First-principles data

VGe$_2$ (P6$_2$22) by r²SCAN -> calculated density 7.52 g/cm^3, formation energy with respect to competing phases 95 meV atom⁻¹, E$_{coh}$ per atom 4.27 eV per atom, D(E$_F$) 0.38 per eV per atom
Al$_8$Sr$_3$ (Immm) by r²SCAN -> calculated density 2.90 g/cm^3, formation energy with respect to competing phases 19 meV atom⁻¹, E$_{coh}$ per atom 3.36 eV per atom, D(E$_F$) 0.41 per eV per atom
InScSe$_3$ (Cmc2$_1$) by r2SCAN+rVV10 -> calculated density 4.96 g/cm^3, formation energy with respect to competing phases 29 meV atom⁻¹, E$_{coh}$ per atom 4.29 eV per atom
Cd$_2$SbTe (P-6m2) by r2SCAN+rVV10 -> calculated density 7.24 g/cm^3, formation energy with respect to competing phases 198 meV atom⁻¹, E$_{coh}$ per atom 2.09 eV per atom, D(E$_F$) 0.32 per eV per atom